Relaxed structures from a DFT study of the reaction SiH4* + Cl* → SiH3* + HCl* on Ni/Si-terminated NiSi(111) precovered with 6.9 Cl per nm²

They can include metastable forms and reference structures, such as a clean host or a free molecule. Learned potentials proposed many of the starting structures, and made any amorphous part.

A slab (Cl8Ni42Si48), relaxed in rev-vdW-DF2 with the first 51 atoms held:
98
Lattice="12.2077 0 0 -3.6401 9.4845 0 0 0 25" pbc="T T F"
Si 10.925 0.632 6
Si 5.643 3.794 6
Si 0.36 6.955 6
Ni 10.224 2.833 6.214
Ni 4.942 5.995 6.214
Ni -0.341 9.156 6.214
Si 5.426 0.475 6.349
Si 0.144 3.637 6.349
Si 7.069 6.798 6.349
Si 1.746 1.488 6.425
Si 8.671 4.65 6.425
Si 3.389 7.811 6.425
Ni 3.874 2.291 6.56
Ni -1.409 5.453 6.56
Ni 5.516 8.614 6.56
Si 8.455 1.331 6.774
Si 3.172 4.492 6.774
Si -2.11 7.654 6.774
Ni 6.365 2.25 7.511
Ni 1.083 5.412 7.511
Ni 8.008 8.573 7.511
Ni -0.119 1.743 7.78
Ni 6.806 4.905 7.78
Ni 1.523 8.066 7.78
Si 9.998 2.662 8.517
Si 4.716 5.824 8.517
Si -0.567 8.985 8.517
Ni 2.372 1.702 8.731
Ni 9.297 4.863 8.731
Ni 4.015 8.025 8.731
Si 6.102 0.357 8.942
Si 4.499 2.505 8.866
Si 0.82 3.518 8.942
Si -0.783 5.667 8.866
Si 7.745 6.68 8.942
Si 6.142 8.828 8.866
Ni 8.229 1.16 9.077
Ni 2.947 4.321 9.077
Ni -2.336 7.483 9.077
Si 0.603 0.2 9.291
Si 7.528 3.361 9.291
Si 2.246 6.522 9.291
Ni 10.721 1.119 10.028
Ni 5.438 4.28 10.028
Ni 0.156 7.441 10.028
Ni 4.236 0.612 10.296
Ni -1.046 3.773 10.296
Ni 5.879 6.934 10.296
Si 2.147 1.531 11.033
Si 9.072 4.692 11.033
Si 3.789 7.854 11.033
Ni 6.725 0.606 11.227
Ni 8.366 6.907 11.188
Ni 1.422 3.75 11.271
Si 8.861 1.379 11.418
Si 5.154 2.406 11.401
Si 3.566 4.552 11.416
Si -0.124 5.56 11.396
Si -1.708 7.69 11.418
Ni 0.395 0.001 11.537
Si 6.804 8.717 11.456
Ni 7.314 3.212 11.583
Ni 2.037 6.372 11.575
Si -0.33 2.212 11.777
Si 6.608 5.41 11.765
Si 1.341 8.569 11.763
Ni -0.841 9.415 12.726
Ni 3.3 2.629 12.832
Ni 9.694 3.111 12.752
Ni -1.996 5.787 12.833
Ni 4.417 6.27 12.78
Ni 4.936 8.949 12.861
Si 8.214 6.692 13.534
Si 6.574 0.341 13.569
Ni 5.731 2.494 13.582
Si 1.273 3.406 13.635
Ni 0.487 5.626 13.556
Ni 7.423 8.88 13.64
Si 0.905 0.285 13.873
Ni -0.558 1.935 13.95
Ni 6.444 5.049 13.907
Ni 1.163 8.212 13.918
Si 7.802 3.142 13.997
Si 2.532 6.332 14.014
Si -0.993 7.411 14.097
Si 9.507 1.096 14.197
Si 4.266 4.26 14.156
Si 4.167 0.981 14.272
Si -1.095 4.176 14.266
Si 5.862 7.317 14.28
Cl 7.593 4.295 15.86
Cl 2.26 7.433 15.907
Cl -1.601 7.535 16.107
Cl 3.826 4.329 16.216
Cl 3.819 1.006 16.313
Cl 9.048 1.171 16.257
Cl -1.221 4.127 16.337
Cl 5.697 7.319 16.346
